formula  symmetry  case  functional  remark  highest phonon wavenumber at q = 0 (without LO–TO splitting) [cm^-1]
MnNi4  I4/m  -  PBEsol  without LO-TO splitting  264
Cr5Al2CN2  R-3m  -  MACE-MPA-0 (machine-learned potential)  not the ground state; without LO-TO splitting  529
Cs3RhF6 (cesium rhodium fluoride)  R-3  -  PET-MAD-S 1.6 (machine-learned potential)  without LO-TO splitting  515
TiTcPdAl  F-43m  -  PET-OMat-S (machine-learned potential)  without LO-TO splitting  296
KSbF6  R-3  -  N12  without LO-TO splitting  653
Pt2Pb3  P-3m1  -  LDA  without LO-TO splitting  123
Hf2VIn  P4/mmm  -  N12  without LO-TO splitting  232
TaSiSe2  P63/mmc  -  PBEsol  without LO-TO splitting  286
Hf4Si2GeZn  P-6m2  -  PET-MAD-S 1.6 (machine-learned potential)  without LO-TO splitting  389
LiFeSe2 (lithium iron selenide)  P6_3mc  -  SevenNet-0 (machine-learned potential)  without LO-TO splitting  299
C6H16Cu2N2O12  P-1  -  rVV10  without LO-TO splitting  3411
CuGa2Te4  I-42m  started as Fmm2  HSE06  without LO-TO splitting  229